Crystal & Space group & Theory & Result \\
\hline
Ba$_{8}$Sr$_{2}$Zn & Immm, orthorhombic & DFT-r2SCAN & Ba 5d partial density of states at the Fermi level per eV per Ba atom 0.75; Sr 4d partial density of states at the Fermi level per eV per Sr atom 0.47; Zn 3d partial density of states at the Fermi level per eV per Zn atom 0.004 \\
ScHf$_{2}$Pt$_{9}$ & P4/mmm, tetragonal & DFT-r2SCAN & K$_{0}$ 240 GPa \\
LiBaUTe$_{3}$ & Cmcm, orthorhombic & r2SCAN+rVV10 & Bader partial charge averaged over Li sites 0.87 e; Bader partial charge averaged over Ba sites 1.43 e; Bader partial charge averaged over U sites 1.69 e; Bader partial charge averaged over Te sites -1.33 e \\
FrRbTeF$_{6}$ & P3, trigonal & DFT-r2SCAN & hole effective mass in the ab plane 6.5 m₀; hole eff. mass (c direction) 17 m₀ \\